Simulation summary

## SrGa2O4 (P21/c), (100) surface, ending in O over O and Ga, from the bulk band edges
HSE06 results
CBM depth below vacuum: 2.94 eV